First-principles data

compound & space group & system & functional & remark & ¹⁷⁷Hf Fermi contact hyperfine interaction [MHz] & ¹⁷⁷Hf anisotropic hyperfine parameter b (A∥ = a + 2b) [MHz] \\
\hline
monoclinic hafnium oxide & P2$_{1}$/c & vacancy–tungsten complex (VO–WHf), charge +1, spin 1/2, on the O site with 4 Hf at a mean 2.20 Å, about C1 symmetry, nucleus: Hf with 7 O at 2.03 to 2.26 Å, 3.55 Å from the atom with the most spin & r²SCAN on HSE06 geometries & hardly checked against measurements for such a metal; the isotropic part lacks core polarization & 9.29 & 0.53 \\